Calculated properties

[DFT-PBEsol] BiMnS2 (C2/m): magnetization M = 0.52 μ_B/atom
[DFT-HSE06] CoFe2 (10-10) surface (P-3m1), film thickness 10.3 Å: magnetization M = 2.54 μ_B/atom
[DFT-r2SCAN] americium oxychloride (100) surface (P4/nmm), film thickness 3.9 Å: magnetization M = 2.00 μ_B/atom
[AM05] ZrCo2Ni4 (I4/mmm), (101) surface, 11.0 Å film: magnetization M = 0.57 μ_B/atom
[DFT-r2SCAN] Pt2CoRh6, (100)-cut slab, slab thickness of about 11 Å, surface indexed in the ordered cell: magnetization M = 0.70 μ_B/atom
[vdW-DF] NiRb4O4 (010) surface (C2/m), film thickness 6.3 Å: magnetization M = 0.22 μ_B/atom
[DFT-r2SCAN] Fe8Si (I4/mmm), (110) surface, 10.3 Å film: magnetization M = 2.32 μ_B/atom
[r²SCAN+rVV10] CoFeTaTi (110) surface (F-43m), film thickness 6.3 Å (remark: doubtful): magnetization M = 0.25 μ_B/atom